## antiperovskite Ca3SnO (space group Pm-3m), interstitial Ca
r2SCAN with HSE06 band edges results
remark: further charges may be stable
number of unpaired electrons in the +2 charge state: 0.00
number of unpaired electrons in the +1 charge state: 1

## Bi₃SbO₇ (space group #2), Cr dopant on a Sb site (Cr_{Sb}), at (0, 0, 0), Wyckoff 1a
r2SCAN with HSE06 band edges results
number of unpaired electrons in the +1 charge state: 0.00
number of unpaired electrons in the 0 charge state: 1
number of unpaired electrons in the -1 charge state: 2
number of unpaired electrons in the -2 charge state: 3

## h-BN (space group P63/mmc), interstitial As
r2SCAN+rVV10 with HSE06 band edges results
number of unpaired electrons in the +2 charge state: 1
number of unpaired electrons in the +1 charge state: 2
number of unpaired electrons in the 0 charge state: 1
number of unpaired electrons in the -1 charge state: 0.00
number of unpaired electrons in the -3 charge state: 0.00

## cubic ZnIn2S4 (space group Fd-3m), S on In's site
r2SCAN with HSE06 band edges results
number of unpaired electrons in the +1 charge state: 0.00
number of unpaired electrons in the 0 charge state: 1
number of unpaired electrons in the -1 charge state: 0.00